Calculated properties

Q: What does DFT (r2SCAN) give for monoclinic Eu$_3$Sn$_2$Se$_2$Te$_3$ (C2/m, #12)?
A: The magnetic moment is 2.10 μB per atom.

Task: estimate the DFT (r2SCAN) result for tetragonal VNbTaO$_6$ (P4$_2$nm, #102) (remark: not the ground state).
Answer: magnetic moment 0.33 μB per atom

Task: estimate the SOGGA11 result for orthorhombic TiHf$_2$NbO$_8$ (C222, #21).
Answer: magnetic moment 0.05 μB per atom

Task: estimate the GAM result for trigonal NdAlSi$_2$ (P-3m1, #164).
Answer: magnetic moment 0.95 μB per atom